DFT results

Task: estimate the r²SCAN result for the (110) surface of Co2VSn [Fm-3m] (ending in Co2VSn over Co2VSn).
Answer: azimuthally averaged tensile surface stress 3.5 N/m

Task: estimate the r²SCAN with HSE06 band edges result for Si vacancy in 27R-SiC [R3m] (site 3a at 0 0 0.44, in the growth that favours it most).
Answer: E_f(q = +2, E_F = E_VBM) 3.05 eV, E_f(q = +1, E_F = E_VBM) 4.38 eV, E_f(q = -1, E_F = E_VBM) 8.18 eV, E_f(q = -2, E_F = E_VBM) 10.66 eV, E_f(q = -3, E_F = E_VBM) 13.72 eV and E_f(q = -4, E_F = E_VBM) 17.27 eV

Q: What does r²SCAN give for the (112) surface of Pd5InAs [P4/mmm] (ending in 2 Pd over PdInAs)?
A: The surface relaxation Δz of the outer Pd atoms (relative to the slab center, outward positive) is -0.10 Å.

Task: estimate the HSE06 result for the (001) Y2Si2O7 surface [No. 11] (terminated by 2 O, with Si beneath, from the bulk band edges).
Answer: VBM depth below vacuum 9.25 eV

Q: What does r²SCAN+rVV10 give for the (100) AgTa2F12 surface [No. 2] (F-terminated, with 2 F beneath, from the bulk band edges)?
A: The CBM depth below vacuum is 8.32 eV.

Task: estimate the r²SCAN+U result for a random solid solution of Zn0.5Ni0.5WO4 [No. 13].
Answer: ΔE_f -2.01 eV per atom

Q: What does r²SCAN give for the (10-11) Hf2GaC surface [No. 194] (Ga-terminated, with Hf and C beneath)?
A: The vacuum work function is 3.83 eV.

Task: estimate the r²SCAN with HSE06 band edges result for F on O's site in Mg2Ti3O8 [P63mc] (site 6c at 0.16 0.84 0.27) (remark: further charges may be stable).
Answer: unpaired-spin count for q = +1 0.00 and unpaired-spin count for q = 0 1